Task: estimate the r2SCAN+rVV10 result for Ga3P2As in P3m1.
Answer: elastic constant C33 175.7 GPa, elastic constant C44 47.91 GPa, Poisson's ratio (Hill average) 0.236, Vickers hardness (empirical estimate) 8.215 GPa, longitudinal speed of sound in a polycrystal 5.858 km/s and transverse speed of sound in a polycrystal 3.444 km/s

Q: What does AM05 give for GaCuBTe4 in No. 82?
A: The elastic constant C33 is 52.35 GPa and the elastic constant C44 is 24.63 GPa.

Task: estimate the DFT (PBE) result for ZrLi2N2 in No. 164.
Answer: elastic constant C33 191.3 GPa, elastic constant C44 103.8 GPa, Poisson's ratio (Hill average) 0.165, longitudinal speed of sound in a polycrystal 8.095 km/s, transverse speed of sound in a polycrystal 5.126 km/s and elastic Debye temperature 773.4 K

Q: What does DFT (LDA) give for WTaS4 in No. 187?
A: The elastic constant C33 is 79.79 GPa and the elastic constant C44 is 19.26 GPa.

Q: What does RPBE give for CdZnSSe in R3m (on the lattice of HgZnSSe)?
A: The elastic constant C33 is 86.07 GPa and the elastic constant C44 is 13.55 GPa.

Q: What does PBE+D3(BJ) give for CdBrI in No. 115?
A: The elastic constant C33 is 13.95 GPa and the elastic constant C44 is 6.72 GPa.

Q: What does DFT (LDA) give for 2H-AlP?
A: The elastic constant C33 is 177.8 GPa and the elastic constant C44 is 36.72 GPa.

Q: What does DFT (PBEsol) give for Cd2SeTe in No. 156?
A: The elastic constant C33 is 75.58 GPa, the elastic constant C44 is 11.71 GPa, the Poisson's ratio (Hill average) is 0.361, the longitudinal speed of sound in a polycrystal is 3.354 km/s, the transverse speed of sound in a polycrystal is 1.564 km/s and the elastic Debye temperature is 166.6 K.

Q: What does DFT (LDA) give for ilmenite-type MgGeO3 in No. 148 (cell parameters taken from MgTiO3)?
A: The elastic constant C33 is 268.7 GPa, the elastic constant C44 is 78.35 GPa, the Poisson's ratio (Hill average) is 0.248, the longitudinal speed of sound in a polycrystal is 7.638 km/s, the transverse speed of sound in a polycrystal is 4.424 km/s and the elastic Debye temperature is 681.4 K.
Experiment gives unstrained MgGeO3 (ilmenite structure, R-3) a longitudinal speed of sound of 7.97 km/s (polycrystal) and a transverse speed of sound of 4.21 km/s (polycrystal).

Q: What does DFT (LDA) give for Pb2NCl in No. 166?
A: The elastic constant C33 is 132.5 GPa, the elastic constant C44 is 38.41 GPa, the Poisson's ratio (Hill average) is 0.331, the longitudinal speed of sound in a polycrystal is 3.462 km/s, the transverse speed of sound in a polycrystal is 1.740 km/s and the elastic Debye temperature is 209.1 K.

Q: What does DFT (PBEsol) give for MgHgTe2 in No. 160?
A: The elastic constant C33 is 59.11 GPa, the elastic constant C44 is 10.55 GPa, the Poisson's ratio (Hill average) is 0.353, the longitudinal speed of sound in a polycrystal is 3.071 km/s, the transverse speed of sound in a polycrystal is 1.463 km/s and the elastic Debye temperature is 151.3 K.

Task: estimate the DFT (LDA) result for 4H-Si.
Answer: elastic constant C33 212.4 GPa, elastic constant C44 54.18 GPa, Poisson's ratio (Hill average) 0.226, Vickers hardness (empirical estimate) 9.830 GPa, longitudinal speed of sound in a polycrystal 8.775 km/s and transverse speed of sound in a polycrystal 5.224 km/s
Experiment gives Si (Fd-3m) a Poisson's ratio of 0.28 (298 K), a microindentation hardness of 1150 kgf/mm², a longitudinal speed of sound of 8430 m/s and a transverse speed of sound of 5.34 km/s.

Task: estimate the DFT (LDA) result for GaInSe3 in No. 155.
Answer: elastic constant C33 107.5 GPa, elastic constant C44 13.17 GPa, Poisson's ratio (Hill average) 0.377, longitudinal speed of sound in a polycrystal 4.031 km/s, transverse speed of sound in a polycrystal 1.792 km/s and elastic Debye temperature 211.8 K

Q: What does DFT (PBE) give for Bi2Mg2Ba in No. 164?
A: The elastic constant C33 is 57.32 GPa, the elastic constant C44 is 22.52 GPa, the Poisson's ratio (Hill average) is 0.232, the longitudinal speed of sound in a polycrystal is 3.225 km/s, the transverse speed of sound in a polycrystal is 1.905 km/s and the elastic Debye temperature is 192.1 K.

Task: estimate the DFT (PBEsol) result for Al2PAs in No. 156 (cell parameters taken from Ga2PAs).
Answer: elastic constant C33 158.3 GPa, elastic constant C44 37.39 GPa, Poisson's ratio (Hill average) 0.282, longitudinal speed of sound in a polycrystal 6.720 km/s, transverse speed of sound in a polycrystal 3.702 km/s and elastic Debye temperature 442.9 K

Task: estimate the DFT (PBEsol) result for ScZnAlO4 in R3m.
Answer: elastic constant C33 301.7 GPa and elastic constant C44 62.81 GPa